First-principles data

B at the Σ11 (113)[1-10] symmetric tilt grain boundary in fcc Ir, interstitially segregated, 8.16 solute atoms per square nanometre by r2SCAN + Landauer transport (remark: this method missed its lab check on pure metals' clean boundaries; may not be converged) => added area-specific resistance vs. the undoped boundary 0.149 fΩ m², areal resistance 0.433 fΩ m², electron reflection coefficient R (mean) 46.9 %, ballistic Landauer conductance per unit area 1.082 ×10¹⁵ S/m²
Co solute at the Σ9 (221)[1-10] STGB in fcc Cu, substituted for Cu, areal solute concentration 5.21 atoms/nm² by r2SCAN + Landauer transport (remark: this method missed its lab check on pure metals' clean boundaries; the solute hardly binds there; the solute's site lies off the boundary plane; what a magnetic solute adds depends strongly on the functional) => added area-specific resistance vs. the undoped boundary 0.16 fΩ m², areal resistance 0.408 fΩ m², electron reflection coefficient R (mean) 31.7 %, ballistic Landauer conductance per unit area 0.7778 ×10¹⁵ S/m²
W at the Σ3 symmetric tilt GB (coherent twin, plane (112), axis [1-10]) in bcc Mo, substituted for Mo, areal solute concentration 1.37 atoms/nm² by PBEsol + Landauer transport (remark: the same calculation in r2SCAN missed its lab check on pure metals' clean boundaries; the solute hardly binds there; the solute's site lies off the boundary plane; may not be converged) => added area-specific resistance vs. the undoped boundary 0.006 fΩ m², areal resistance 0.654 fΩ m², electron reflection coefficient R (mean) 44.8 %, ballistic Landauer conductance per unit area 0.6848 ×10¹⁵ S/m²
interstitial N at the Σ7 (321)[-111] symmetric tilt grain boundary in CsCl-type NiAl, 3.26 solute atoms per nm² by r2SCAN + Landauer transport (remark: this method missed its lab check on pure metals' clean boundaries; may not be converged) => added area-specific resistance vs. the undoped boundary 0.504 fΩ m², areal resistance 1.24 fΩ m², electron reflection coefficient R (mean) 56.5 %, ballistic Landauer conductance per unit area 0.4548 ×10¹⁵ S/m²
N at a (10-11)[1-210] STGB in hcp Ru, interstitially segregated, 1.52 solute atoms per square nanometre by PBEsol + Landauer transport (remark: the same calculation in r2SCAN missed its lab check on pure metals' clean boundaries) => added area-specific resistance vs. the undoped boundary 0.134 fΩ m², areal resistance 0.418 fΩ m², electron reflection coefficient R (mean) 40.3 %, ballistic Landauer conductance per unit area 0.9651 ×10¹⁵ S/m²
interstitial oxygen impurity at the [001]-axis Σ5 (210) symmetric tilt boundary in Cu3Au-type Al₃Sc, segregant areal density 0.89 nm^-2 by r2SCAN + Landauer transport (remark: this method missed its lab check on pure metals' clean boundaries; may not be converged) => added area-specific resistance vs. the undoped boundary 0.25 fΩ m², areal resistance 1.79 fΩ m², electron reflection coefficient R (mean) 50.7 %, ballistic Landauer conductance per unit area 0.2839 ×10¹⁵ S/m²
oxygen interstitial in an asymmetric Σ27 CSL boundary of fcc rhodium, misorientation angle 35.4°, boundary planes (1 -4 1)/(-11 -4 5), site 2 of 146, sorted from most to least stable with an ML potential, 1.09 solute atoms nm⁻² by r2SCAN + Landauer transport (remark: this method missed its lab check on pure metals' clean boundaries) => added area-specific resistance vs. the undoped boundary 0.025 fΩ m², areal resistance 0.470 fΩ m², electron reflection coefficient R (mean), (1 -4 1) side incidence 52.7 %, electron reflection coefficient R (mean), (-11 -4 5) side incidence 52.3 %, ballistic Landauer conductance per unit area 1.118 ×10¹⁵ S/m²
W substituting for Ru at the Σ3 (112)[1-10] symmetric tilt grain boundary in CsCl-type RuAl, 4.59 solute atoms per nm² by r2SCAN + Landauer transport (remark: this method missed its lab check on pure metals' clean boundaries; the solute changed the boundary's structure; may not be converged) => added area-specific resistance vs. the undoped boundary 0.814 fΩ m², areal resistance 1.47 fΩ m², electron reflection coefficient R (mean) 66.7 %, ballistic Landauer conductance per unit area 0.4544 ×10¹⁵ S/m²
Ni substituting for Cu at the (101)[010] symmetric tilt grain boundary in θ-CuAl2, 1.08 solute atoms per nm² by LAK + Landauer transport (remark: the same calculation in r2SCAN missed its lab check on pure metals' clean boundaries; a lower structure of the clean boundary exists; may not be converged) => added area-specific resistance vs. the undoped boundary 0.023 fΩ m², areal resistance 0.700 fΩ m², electron reflection coefficient R (mean) 40.1 %, ballistic Landauer conductance per unit area 0.5731 ×10¹⁵ S/m²
Sn in place of Ti at the (011) twin boundary in C54-phase TiSi₂, 3.53 solute atoms per nm², with a the shortest axis and c the longest by r2SCAN + Landauer transport (remark: this method missed its lab check on pure metals' clean boundaries; may not be converged) => added area-specific resistance vs. the undoped boundary 1.29 fΩ m², areal resistance 2.12 fΩ m², electron reflection coefficient R (mean) 56.5 %, ballistic Landauer conductance per unit area 0.2661 ×10¹⁵ S/m²